Calculated properties

Compound	System	Method	Remark	Ground-state QTAIM charge of C [e]	Bader atomic charge q(C) in the core-hole final state, hole charge counted [e]	Bader electrons gained by the adsorbate upon core-hole creation (overestimates the charge transfer)
hydroxylated α-cristobalite SiO2(101) (single silanols, 4.9 OH/nm²)	C atom (in C5H15N2Si; bonded to 3 H and Si) of the adsorbed product of the step O-H* + SiMe2(NMe2)2 → O-SiMe(NMe2)2* + CH4, coverage 0.61 per nm²	r2SCAN on r2SCAN+rVV10 geometries	the product may have lower forms	-0.79	-1.40	0.07
monoclinic ZrO2(-111) hydroxylated to 4.5 bridged OH groups/nm²	C atom (in C4H12NSi; bonded to 2 H, N and C; one of 2 alike) of the adsorbed product of the step O-H* + SiH2(NEt2)2 → O-SiH2(NEt2)* + HNEt2, coverage 0.75 per nm²	r2SCAN on r2SCAN+rVV10 geometries	the product may have lower forms	0.37	-0.76	0.12